DFT results

| Crystal | Space group | Method | Result |
|---|---|---|---|
| RbSb | P212121 | r2SCAN+rVV10 | maximum eigenvalue of the hole effective-mass tensor 3.64 m0; splitting between the top two valence bands at the VBM 0.14 eV; closest approach in energy of the next band to the lowest conduction band in the vicinity of the CBM 0.34 eV; minimum vertical separation between the two highest valence bands near the VBM 0.00 eV |
| orthorhombic Ag1 Cu1 I2 | Pccm, No. 49 | DFT-r2SCAN | maximum eigenvalue of the hole effective-mass tensor 1.42 m0; splitting between the top two valence bands at the VBM 0.04 eV; closest approach in energy of the next band to the lowest conduction band in the vicinity of the CBM 1.21 eV; minimum VB1–VB2 splitting over states near the VBM 0.00 eV; r2SCAN-calculated average conduction-band effective mass parallel to the layers 0.25 m0 |
| monoclinic Bi1 Cl1 I2 | C2/m, No. 12 | DFT-r2SCAN | maximum eigenvalue of the hole effective-mass tensor 6.22 m0; m*_DOS,h 4.69 m0; splitting between the top two valence bands at the VBM 0.25 eV; minimum VB1–VB2 splitting over states near the VBM 0.02 eV |
| rhombohedral Cr1 Na1 Se2 | R-3m, No. 166 | r2SCAN+rVV10 | maximum eigenvalue of the hole effective-mass tensor 6.32 m0; splitting between the top two valence bands at the VBM 0.00 eV; closest approach in energy of the next band to the lowest conduction band in the vicinity of the CBM 0.83 eV; minimum VB1–VB2 splitting over states near the VBM 0.00 eV |